Relaxed structures from a DFT study of interstitial Ag at the Cd core of the Frank partial of interstitial type in CdTe (F-43m)

They can include metastable forms and reference structures, such as a clean host or a free molecule. Learned potentials proposed many of the starting structures, and made any amorphous part.

The defect in the dipole's cell (AgCd312Te312, net moment 0.8 μB), relaxed in r2SCAN:
625
Lattice="24.1519 -24.6526 0.0031 23.9229 24.6526 -0.1369 0 0 18.5481" pbc="T T T"
Cd 38.868 -4.852 -0.083
Te 33.435 3.478 -0.076
Cd 28.045 4.244 -0.051
Te 19.872 7.139 -0.052
Te 28.04 7.099 -0.081
Cd 22.596 8.012 -0.068
Cd 30.703 8.13 -0.105
Te 22.681 10.865 -0.085
Cd 25.374 11.794 -0.102
Cd 17.418 12.192 -0.067
Te 27.933 -15.614 -0.031
Cd 30.624 -14.764 -0.025
Te 14.692 -12.515 0.004
Te 30.635 -11.949 -0.028
Cd 33.407 -11.354 -0.027
Cd 17.261 -11.252 -0.016
Cd 25.306 -10.848 -0.034
Te 33.366 -8.503 -0.031
Te 17.364 -8.408 -0.011
Cd 12.056 -8.155 0.017
Te 25.342 -8.009 -0.033
Cd 36.144 -7.96 -0.026
Cd 19.941 -7.162 -0.023
Cd 28.047 -7.109 -0.033
Te 12.228 -5.329 0.045
Cd 6.773 -5.103 0.008
Te 36.065 -5.08 -0.011
Te 19.971 -4.302 -0.02
Te 28.109 -4.257 -0.029
Cd 30.85 -3.433 -0.028
Cd 22.646 -3.306 -0.023
Te 6.723 -2.283 -0.006
Te 30.911 -0.537 0.003
Te 22.624 -0.448 -0.027
Cd 37.229 -0.029 -0.023
Cd 33.689 0.14 -0.026
Cd 17.064 0.314 -0.028
Cd 25.343 0.461 -0.013
Te 17.025 3.326 0.026
Te 25.324 3.316 -0.044
Cd 19.753 4.254 -0.027
Te 11.863 8.555 0.029
Cd 14.704 8.768 -0.02
Te 14.644 11.636 -0.034
Cd 11.83 5.798 0.298
Ag 35.791 2.17 0.378
Te 8.095 1.555 2.004
Te 43.184 -2.365 2.137
Cd 40.582 -1.392 2.121
Cd 13.681 -1.032 2.094
Cd 45.482 2.391 2.102
Cd 24.12 23.229 2.143
Te 40.255 -5.805 2.199
Cd 43.015 -5.172 2.181
Te 16.01 -4.679 2.236
Cd 8.072 -1.242 2.221
Te 40.561 1.405 2.16
Cd 5.397 2.398 2.174
Te 12.866 4.108 2.237
Te 37.396 4.621 2.199
Cd 40.013 5.775 2.154
Te 32.087 7.241 2.227
Cd 26.666 8.022 2.244
Cd 34.545 8.72 2.169
Te 26.732 10.873 2.218
Te 34.684 11.561 2.179
Cd 21.379 11.865 2.234
Cd 29.392 11.906 2.201
Te 21.415 14.703 2.209
Te 29.458 14.759 2.188
Cd 24.106 15.604 2.196
Cd 16.091 16.023 2.229
Cd 32.043 15.972 2.189
Te 24.106 18.438 2.169
Cd 26.758 19.421 2.174
Te 24.198 -23.254 2.254
Te 21.38 -19.448 2.276
Cd 24.008 -18.428 2.279
Te 16.024 -16.062 2.311
Te 31.931 -15.747 2.284
Te 23.956 -15.604 2.284
Cd 18.62 -14.894 2.294
Cd 26.614 -14.645 2.282
Te 34.694 -12.352 2.32
Te 18.662 -12.064 2.3
Te 26.621 -11.818 2.288
Cd 13.291 -11.739 2.325
Cd 29.323 -10.962 2.29
Cd 21.276 -10.922 2.29
Te 37.437 -9.054 2.291
Te 21.319 -8.077 2.291
Te 29.334 -8.13 2.292
Cd 15.949 -7.536 2.276
Cd 32.085 -7.432 2.288
Cd 23.99 -7.078 2.291
Te 8.229 -5.852 2.304
Te 32.084 -4.57 2.297
Te 24.039 -4.228 2.288
Cd 18.566 -3.395 2.299
Cd 26.748 -3.312 2.295
Te 2.837 -2.396 2.309
Te 18.509 -0.51 2.299
Te 26.775 -0.456 2.292
Cd 29.507 0.443 2.319
Cd 21.212 0.473 2.287
Cd 37.79 1.812 2.262
Te 21.173 3.335 2.29
Te 29.445 3.311 2.276
Cd 23.912 4.227 2.277
Cd 32.111 4.356 2.348
Cd 15.655 4.586 2.269
Te 5.06 5.208 2.264
Cd 7.706 6.099 2.273
Te 23.964 7.08 2.254
Te 15.848 7.504 2.284
Cd 18.599 8.221 2.266
Te 18.649 11.081 2.253
Cd 13.35 12.734 2.281
Te 13.429 -8.903 2.355
Cd 10.807 -4.597 2.362
Cd 34.878 -4.024 2.385
Cd 10.546 9.477 2.38
Te 10.884 -1.759 2.456
Te 34.683 -1.114 2.481
Cd 36.875 -0.284 4.083
Te 39.058 -2.075 4.388
Cd 11.789 5.471 4.447
Cd 25.515 -22.239 4.521
Cd 38.913 -4.877 4.518
Cd 44.419 -1.42 4.48
Te 4.013 1.444 4.466
Te 44.356 1.387 4.473
Cd 8.983 2.363 4.535
Te 41.405 5.058 4.484
Cd 35.868 5.156 4.545
Te 35.946 7.987 4.495
Cd 38.496 9.3 4.484
Te 30.759 11.014 4.527
Cd 25.377 11.803 4.537
Cd 33.298 12.34 4.511
Te 25.431 14.647 4.513
Cd 28.091 15.649 4.505
Cd 20.122 15.693 4.53
Te 20.138 18.515 4.508
Te 28.111 18.489 4.481
Cd 22.821 19.407 4.497
Te 22.888 22.236 4.475
Te 25.304 -19.415 4.586
Cd 20.089 -18.52 4.61
Cd 27.942 -18.442 4.584
Te 20.012 -15.712 4.614
Te 27.925 -15.623 4.594
Cd 30.611 -14.768 4.584
Cd 22.642 -14.653 4.608
Te 14.7 -12.519 4.631
Te 30.63 -11.95 4.608
Te 22.636 -11.823 4.613
Cd 33.392 -11.322 4.639
Cd 17.257 -11.228 4.607
Cd 25.307 -10.849 4.612
Te 9.506 -9.473 4.648
Te 33.362 -8.481 4.62
Te 17.345 -8.383 4.594
Te 25.343 -8.01 4.614
Cd 36.152 -7.993 4.632
Cd 19.937 -7.175 4.608
Cd 28.047 -7.111 4.618
Cd 6.799 -5.067 4.599
Te 19.979 -4.315 4.598
Te 28.105 -4.262 4.62
Cd 14.696 -3.935 4.629
Cd 30.852 -3.451 4.626
Cd 22.651 -3.306 4.601
Te 6.838 -2.237 4.563
Cd 4.153 -1.374 4.595
Te 22.637 -0.45 4.595
Cd 17.111 0.412 4.626
Cd 25.359 0.459 4.604
Cd 41.716 2.264 4.588
Te 25.318 3.313 4.598
Te 33.584 3.336 4.574
Te 16.978 3.365 4.588
Cd 28.035 4.235 4.596
Cd 19.734 4.254 4.598
Te 8.98 5.167 4.597
Te 19.869 7.138 4.587
Te 28.046 7.095 4.56
Cd 22.595 8.011 4.574
Cd 30.706 8.149 4.553
Te 11.848 8.315 4.631
Cd 14.656 8.734 4.586
Te 22.686 10.865 4.551
Te 14.607 11.598 4.599
Cd 17.384 12.163 4.569
Te 17.375 15 4.552
Cd 12.033 -8.113 4.677
Te 36.103 -5.119 4.699
Te 14.592 -1.077 4.683
Te 30.813 -0.555 4.676
Cd 33.502 0.364 4.724
Te 12.141 -5.279 4.75
Te 11.725 1.764 4.94
Cd 11.563 -1.095 5.082
Cd 37.797 1.977 5.37
Cd 40.469 -1.393 6.736
Cd 42.984 -5.159 6.822
Te 43.093 -2.347 6.773
Te 7.678 1.401 6.795
Te 40.246 1.388 6.792
Cd 45.63 2.396 6.766
Te 37.393 4.4 6.786
Cd 39.9 5.759 6.756
Cd 34.545 8.703 6.836
Te 34.686 11.543 6.831
Cd 29.388 11.91 6.847
Te 21.419 14.695 6.846
Te 29.447 14.761 6.83
Cd 24.109 15.601 6.833
Cd 32.027 15.98 6.823
Te 24.131 18.435 6.809
Cd 26.786 19.422 6.8
Cd 24.173 23.241 6.772
Te 24.334 -23.24 6.885
Te 21.417 -19.449 6.918
Te 29.205 -19.402 6.917
Cd 24.035 -18.417 6.908
Te 15.998 -16.076 6.935
Te 31.91 -15.715 6.915
Te 23.982 -15.593 6.921
Cd 18.594 -14.902 6.924
Cd 26.643 -14.631 6.919
Te 34.699 -12.406 6.93
Te 18.643 -12.066 6.928
Te 26.65 -11.801 6.925
Cd 21.258 -10.929 6.93
Cd 29.351 -10.921 6.927
Te 37.44 -9.083 6.94
Te 21.304 -8.081 6.93
Te 29.396 -8.082 6.929
Cd 15.977 -7.602 6.943
Cd 32.149 -7.32 6.937
Cd 23.974 -7.08 6.927
Te 8.166 -5.843 6.949
Te 40.232 -5.802 6.855
Te 16.096 -4.751 6.93
Te 32.213 -4.446 6.938
Te 24.018 -4.231 6.928
Cd 18.613 -3.382 6.917
Cd 26.727 -3.319 6.935
Te 2.888 -2.393 6.905
Cd 8.083 -1.409 6.949
Te 35.158 -0.751 6.939
Te 18.555 -0.504 6.92
Te 26.729 -0.463 6.944
Cd 21.245 0.478 6.914
Cd 5.069 2.442 6.869
Te 21.163 3.34 6.919
Te 29.451 3.305 6.911
Cd 23.901 4.227 6.914
Cd 32.15 4.292 6.879
Cd 7.715 6.147 6.904
Te 23.967 7.08 6.892
Te 32.099 7.197 6.853
Te 15.82 7.49 6.92
Cd 26.669 8.021 6.877
Cd 18.591 8.213 6.904
Cd 10.544 9.404 6.921
Te 26.729 10.872 6.856
Te 18.641 11.07 6.886
Cd 21.374 11.856 6.868
Cd 13.348 12.712 6.927
Cd 16.088 16.03 6.872
Cd 13.298 -11.77 6.955
Te 13.444 -8.935 6.97
Cd 34.994 -3.704 6.983
Cd 29.444 0.439 6.99
Cd 15.917 4.54 6.978
Cd 10.697 -4.519 7.083
Te 12.987 4.72 7.103
Te 10.757 -1.75 7.598
Te 12.021 2.136 7.65
Te 14.546 -0.91 8.821
Cd 9.225 2.522 8.8
Te 39.003 -2.023 9.045
Te 44.298 1.397 9.031
Cd 44.41 -1.413 9.078
Cd 41.652 2.334 9.06
Te 41.388 5.114 9.068
Te 35.991 7.859 9.098
Cd 38.493 9.27 9.128
Cd 33.289 12.344 9.146
Cd 28.076 15.642 9.147
Te 20.15 18.529 9.129
Te 28.079 18.478 9.135
Cd 22.83 19.426 9.12
Te 22.89 22.255 9.082
Te 25.293 -19.402 9.238
Cd 20.091 -18.511 9.227
Cd 27.931 -18.431 9.239
Te 20.01 -15.701 9.239
Te 27.932 -15.614 9.244
Cd 30.623 -14.763 9.249
Cd 22.643 -14.654 9.236
Te 30.635 -11.948 9.246
Te 22.64 -11.823 9.242
Cd 33.406 -11.352 9.247
Cd 25.309 -10.847 9.24
Te 33.366 -8.5 9.243
Te 25.345 -8.008 9.241
Cd 36.145 -7.96 9.247
Cd 28.05 -7.107 9.24
Cd 38.917 -4.82 9.187
Te 28.114 -4.257 9.244
Cd 14.671 -3.754 9.157
Cd 30.857 -3.431 9.247
Te 22.619 -0.45 9.249
Cd 37.01 0.105 9.195
Cd 17.064 0.312 9.247
Te 3.95 1.43 9.232
Te 25.319 3.314 9.232
Te 33.557 3.32 9.198
Cd 28.042 4.236 9.227
Cd 19.75 4.253 9.249
Cd 35.898 4.977 9.158
Te 9.059 5.261 9.213
Te 19.868 7.138 9.223
Te 28.045 7.094 9.196
Cd 22.592 8.011 9.208
Cd 30.716 8.118 9.172
Te 22.677 10.864 9.191
Te 30.762 10.993 9.157
Te 14.645 11.631 9.241
Cd 25.369 11.795 9.174
Cd 17.42 12.184 9.209
Te 25.42 14.638 9.156
Te 17.396 15.014 9.186
Cd 20.141 15.709 9.164
Cd 25.474 -22.222 9.257
Te 14.692 -12.539 9.276
Cd 17.254 -11.261 9.257
Te 9.506 -9.472 9.273
Te 17.362 -8.415 9.262
Cd 12.056 -8.159 9.293
Cd 19.938 -7.165 9.251
Te 12.227 -5.333 9.32
Cd 6.769 -5.099 9.284
Te 36.094 -5.085 9.263
Te 19.968 -4.304 9.254
Cd 22.643 -3.308 9.251
Te 6.723 -2.28 9.27
Cd 4.064 -1.389 9.261
Te 30.911 -0.541 9.259
Cd 33.654 0.364 9.25
Cd 25.337 0.46 9.266
Te 17.023 3.324 9.301
Te 11.862 8.553 9.303
Cd 14.703 8.764 9.254
Cd 11.828 5.796 9.571
Cd 37.764 1.918 11.054
Cd 40.526 -1.365 11.31
Te 8.094 1.556 11.279
Te 43.138 -2.351 11.4
Cd 13.682 -1.033 11.368
Cd 5.395 2.398 11.449
Cd 45.471 2.388 11.386
Cd 40.03 5.786 11.432
Cd 34.578 8.665 11.405
Te 34.698 11.518 11.444
Te 24.106 18.438 11.449
Cd 24.123 23.232 11.423
Te 24.192 -23.252 11.534
Cd 15.948 -7.541 11.549
Te 40.261 -5.815 11.476
Cd 43.012 -5.157 11.455
Te 16.01 -4.684 11.51
Cd 8.072 -1.241 11.497
Te 40.548 1.428 11.453
Te 29.456 3.299 11.542
Te 12.866 4.108 11.511
Cd 32.15 4.288 11.512
Cd 15.655 4.585 11.544
Te 37.426 4.64 11.507
Te 5.058 5.208 11.537
Cd 7.704 6.098 11.546
Te 23.963 7.079 11.528
Te 32.111 7.192 11.482
Cd 26.665 8.019 11.513
Cd 18.598 8.22 11.543
Te 26.729 10.871 11.491
Te 18.647 11.08 11.533
Cd 21.376 11.865 11.511
Cd 29.388 11.908 11.468
Te 21.414 14.703 11.489
Te 29.456 14.76 11.46
Cd 24.104 15.605 11.473
Cd 16.09 16.019 11.504
Cd 32.04 15.973 11.458
Cd 26.757 19.423 11.452
Te 21.375 -19.449 11.557
Cd 24.002 -18.429 11.556
Te 16.029 -16.053 11.58
Te 31.93 -15.748 11.557
Te 23.957 -15.604 11.56
Cd 18.623 -14.889 11.566
Cd 26.615 -14.644 11.556
Te 34.692 -12.353 11.593
Te 18.664 -12.06 11.573
Cd 13.292 -11.754 11.592
Te 26.623 -11.817 11.563
Cd 29.325 -10.958 11.564
Cd 21.277 -10.92 11.563
Te 37.436 -9.058 11.564
Te 13.431 -8.915 11.627
Te 21.319 -8.075 11.565
Te 29.339 -8.127 11.565
Cd 32.09 -7.422 11.562
Cd 23.991 -7.078 11.563
Te 8.228 -5.851 11.577
Cd 10.806 -4.597 11.635
Te 32.093 -4.561 11.571
Te 24.039 -4.228 11.561
Cd 34.886 -3.984 11.621
Cd 18.565 -3.397 11.573
Cd 26.748 -3.314 11.565
Te 2.838 -2.395 11.587
Te 18.509 -0.512 11.574
Te 26.777 -0.459 11.566
Cd 29.515 0.431 11.576
Cd 21.211 0.471 11.564
Te 21.171 3.334 11.565
Cd 23.91 4.225 11.552
Te 15.847 7.503 11.56
Cd 13.349 12.732 11.555
Te 10.884 -1.759 11.73
Te 34.654 -1.065 11.655
Cd 10.545 9.476 11.653
Cd 36.945 -0.141 13.046
Te 39.015 -2.048 13.602
Cd 44.398 -1.418 13.731
Te 4.011 1.445 13.742
Cd 11.79 5.473 13.721
Te 22.87 22.241 13.744
Cd 25.512 -22.239 13.798
Cd 38.905 -4.846 13.769
Te 6.838 -2.237 13.838
Te 44.336 1.39 13.757
Cd 8.986 2.364 13.808
Te 33.594 3.302 13.804
Cd 35.862 5.123 13.844
Te 41.399 5.073 13.778
Te 28.052 7.091 13.825
Cd 22.594 8.011 13.848
Te 35.957 7.962 13.764
Cd 30.714 8.142 13.781
Cd 38.498 9.294 13.755
Te 22.686 10.865 13.826
Te 30.762 11.009 13.785
Cd 25.377 11.803 13.809
Cd 17.383 12.169 13.847
Cd 33.303 12.332 13.757
Te 25.431 14.647 13.789
Te 17.373 15.005 13.833
Cd 28.091 15.649 13.778
Cd 20.119 15.702 13.806
Te 20.131 18.524 13.785
Te 28.111 18.489 13.756
Cd 22.815 19.411 13.773
Te 25.304 -19.415 13.862
Cd 20.086 -18.518 13.892
Cd 27.942 -18.442 13.858
Te 20.011 -15.709 13.888
Te 27.925 -15.623 13.869
Cd 30.611 -14.768 13.858
Cd 22.642 -14.652 13.883
Te 14.7 -12.523 13.904
Te 30.63 -11.951 13.882
Te 22.636 -11.822 13.887
Cd 33.392 -11.322 13.912
Cd 17.256 -11.229 13.881
Cd 25.306 -10.849 13.885
Te 9.509 -9.479 13.912
Te 33.36 -8.482 13.893
Te 17.345 -8.384 13.869
Cd 12.034 -8.116 13.944
Te 25.341 -8.011 13.887
Cd 36.148 -7.98 13.895
Cd 19.937 -7.175 13.882
Cd 28.046 -7.112 13.89
Cd 6.799 -5.066 13.872
Te 36.093 -5.108 13.943
Te 19.98 -4.314 13.872
Te 28.102 -4.263 13.892
Cd 14.697 -3.937 13.902
Cd 30.847 -3.448 13.897
Cd 22.652 -3.305 13.875
Cd 4.154 -1.372 13.873
Te 30.838 -0.556 13.938
Te 22.642 -0.449 13.869
Cd 17.111 0.412 13.9
Cd 25.367 0.457 13.88
Cd 41.694 2.277 13.868
Te 25.324 3.312 13.869
Te 16.977 3.365 13.863
Cd 28.043 4.23 13.856
Cd 19.733 4.254 13.874
Te 8.98 5.168 13.87
Te 19.869 7.138 13.863
Te 11.848 8.316 13.905
Cd 14.656 8.736 13.861
Te 14.607 11.601 13.874
Te 12.142 -5.282 14.022
Te 14.593 -1.079 13.957
Cd 33.564 0.295 14.011
Te 11.727 1.765 14.214
Cd 11.564 -1.094 14.356
Cd 37.689 1.965 14.584
Cd 40.463 -1.342 15.901
Te 43.072 -2.334 16.033
Cd 45.623 2.391 16.042
Cd 32.122 4.348 15.995
Cd 39.863 5.744 16.041
Cd 24.165 23.24 16.039
Te 40.209 -5.775 16.125
Cd 42.967 -5.147 16.094
Te 7.681 1.401 16.069
Te 40.175 1.418 16.057
Cd 5.073 2.444 16.142
Te 37.359 4.372 16.114
Te 32.089 7.232 16.111
Cd 26.672 8.021 16.139
Cd 34.537 8.73 16.067
Te 26.732 10.871 16.126
Te 34.681 11.564 16.094
Cd 21.375 11.859 16.142
Cd 29.393 11.906 16.108
Te 21.419 14.698 16.118
Te 29.451 14.757 16.099
Cd 24.109 15.603 16.107
Cd 32.031 15.977 16.087
Cd 16.08 16.052 16.144
Te 24.13 18.437 16.083
Cd 26.786 19.422 16.075
Te 24.329 -23.241 16.161
Te 21.419 -19.452 16.196
Te 29.208 -19.4 16.19
Cd 24.035 -18.418 16.183
Te 15.992 -16.086 16.211
Te 31.912 -15.713 16.188
Te 23.98 -15.595 16.195
Cd 18.589 -14.906 16.197
Cd 26.641 -14.634 16.194
Te 34.7 -12.404 16.204
Te 18.641 -12.069 16.202
Cd 13.3 -11.763 16.222
Te 26.646 -11.804 16.2
Cd 21.256 -10.93 16.203
Cd 29.347 -10.928 16.201
Te 37.434 -9.072 16.208
Te 13.444 -8.929 16.242
Te 21.305 -8.081 16.204
Te 29.387 -8.09 16.204
Cd 15.979 -7.599 16.216
Cd 32.139 -7.332 16.21
Cd 23.974 -7.079 16.201
Te 8.168 -5.845 16.219
Te 16.098 -4.749 16.204
Te 32.192 -4.461 16.211
Te 24.02 -4.229 16.202
Cd 34.969 -3.72 16.225
Cd 18.614 -3.38 16.191
Cd 26.729 -3.315 16.206
Te 2.881 -2.392 16.178
Cd 8.085 -1.41 16.224
Te 35.161 -0.809 16.228
Te 18.557 -0.503 16.194
Te 26.748 -0.459 16.219
Cd 29.472 0.435 16.243
Cd 21.248 0.478 16.186
Te 21.167 3.34 16.192
Te 29.456 3.308 16.18
Cd 23.907 4.227 16.185
Cd 7.718 6.148 16.177
Te 23.97 7.08 16.164
Te 15.821 7.493 16.195
Cd 18.592 8.216 16.179
Cd 10.546 9.406 16.195
Te 18.642 11.074 16.162
Cd 13.348 12.721 16.2
Cd 15.917 4.542 16.253
Cd 10.698 -4.52 16.354
Te 12.987 4.722 16.377
Te 10.758 -1.75 16.871
Te 12.022 2.138 16.924
Te 14.546 -0.908 18.095
Cd 9.227 2.523 18.074
Te 39.138 -2.035 18.329
Cd 44.398 -1.407 18.335
Te 44.278 1.402 18.309
Cd 41.629 2.333 18.284
Te 41.379 5.112 18.343
Cd 14.671 -3.751 18.43
Cd 35.828 5.167 18.412
Te 35.964 7.977 18.385
Cd 38.523 9.303 18.403
Te 30.761 11.003 18.428
Cd 33.284 12.357 18.413
Te 25.424 14.638 18.427
Cd 28.082 15.638 18.419
Cd 20.138 15.711 18.434
Te 20.143 18.532 18.393
Te 28.082 18.474 18.407
Cd 22.826 19.428 18.391
Te 22.879 22.258 18.351
Cd 25.48 -22.223 18.526
Te 25.298 -19.403 18.511
Cd 20.086 -18.513 18.498
Cd 27.935 -18.431 18.513
Te 20.005 -15.704 18.512
Cd 22.639 -14.656 18.509
Te 22.637 -11.825 18.516
Te 9.504 -9.462 18.545
Cd 4.063 -1.391 18.531
Te 3.955 1.428 18.503
Te 9.061 5.262 18.487
Te 17.391 15.025 18.454
